HSE06 (relaxed in HSE06) + transition-state theory with r2SCAN prefactors gives O-vacancy defect in an a-In-Zn-O film composition of In:Zn = 1:2 (atomic) (mean value over the sites) (remark: a learned potential made the glass; not checked against measurements) a log10 rate constant (s⁻¹) at 100 °C for the lowest-barrier vacancy migration step, q = +2 of 6.0, a log10 rate constant (s⁻¹) at 250 °C for the lowest-barrier vacancy migration step, q = +2 of 8.1 and a log10 rate constant (s⁻¹) at 400 °C for the lowest-barrier vacancy migration step, q = +2 of 9.2.
RPBE gives AlP (aluminium phosphide) [F-43m] (shear plane (111), shear direction [-1-12], remaining stresses zero) (remark: the same calculation in r2SCAN missed its lab check; in r2SCAN an instability sets in before the peak) an ideal shear strength τ_max (first peak of true stress vs. strain) of 13.1 GPa.
RPBE//rev-vdW-DF2 gives hydrogenation of the surface acac ligand to Hacac* by HCOOH*, leaving HCOO*, on Rh(100) (Hacac: acetylacetone (enol), acac: acetylacetonate) (remark: a lower minimum lies just before the saddle) an activation energy E_a (reference: reactants adsorbed separately) of 0.02 eV.
PBEsol on HSE06 geometries predicts that a Si dangling bond (backed by three Si, a centre of the Pb family) with added OH (charge 0; 0.7 Å into the Si from the interface; nearest its centre are O at 0.5 Å, H at 1.0 Å and Si at 1.3 Å) in a stack of Si4O5N2 on (001)-oriented Si (remark: atoms' shifts narrowly missed their lab check; one small model of the interface) has a Si 2p ΔBE due to the defect (initial state, single atom, r = 3.5 Å from the defect centre) of 0.11 eV, an initial-state contribution to the defect-induced Si 2p binding-energy shift ΔE_B, averaged over 2 atoms at a distance of 3.6 Å from the defect center of 0.00 eV, a Si 2p ΔBE due to the defect (initial state, single atom, r = 3.7 Å from the defect centre) of 0.02 eV, a defect-induced N 1s core-level binding energy shift (initial-state approximation, single atom at 4.0 Å from the defect centre, lower-valued of 2 groups there) of 0.01 eV, a defect-induced initial-state N 1s binding-energy shift for one atom 4.0 Å from the defect center (higher-valued of 2 site types at that distance) of 0.09 eV and a Si 2p ΔBE due to the defect (initial state, single atom, r = 4.2 Å from the defect centre) of 0.02 eV.